formula, space group, method, me* [mₑ]
rhombohedral CdSn₂Br₆, R3̄m, r2SCAN+rVV10, 0.39
orthorhombic YTaIr₂Sb₂, Pmn2₁, DFT-r2SCAN, 0.78
triclinic CdNi(TeO₃)₂, P1, r2SCAN+U, 2.30
monoclinic Ca₂TaMoO₆, P2₁/m, r2SCAN+U, 2.60
orthorhombic Cs₂CeAsS₃Cl₂, Pnma, r2SCAN+rVV10, 29.00
monoclinic Y₂Ag₂Te₃S, Cm, r2SCAN+rVV10, 0.62
Na3LiZnTeO6, C2, DFT-r2SCAN, 0.44
triclinic C₁₀H₁₀Cl₂N₂Si, P1̄, r2SCAN+rVV10, 3.70